K₂PCl₅ (space group I4mm, tetragonal) by r²SCAN+rVV10 shifted to the HSE06 gap → n⊥c (λ = 589 nm) 2.00, c-axis refractive index at 589 nm 1.74
VSc₂MgO₆ (space group P1, triclinic) by r²SCAN+U shifted to the HSE06 gap → n (λ = 589 nm, E at 51° to c) 2.06, index of refraction at 589 nm along a principal axis tilted 39° from b 2.08, index of refraction at 589 nm along a principal axis tilted 24° from a 2.19